Computed values

RPBE ΔSCF on r²SCAN+rVV10 geometries run on clean (0001) surface of ruthenium, surface Ru atom (bonded to 9 Ru, and to C and Co of the adsorbate; 0.1 Å above the adsorbate-free surface's top heavy atom; one of 2 alike) beside intact adsorbed CoCp(CO)2, coverage = 0.99/nm2 (remark: its lab check passed, but had no case like this; at best metastable, as a reacted form is lower) finished: Ru 3d5/2 BE (vs. EF, one-point calibration to experiment) = 279.72 eV, ruthenium 3d5/2 core-electron binding energy shift (ΔCEBE) from the same level in the substrate = -0.27 eV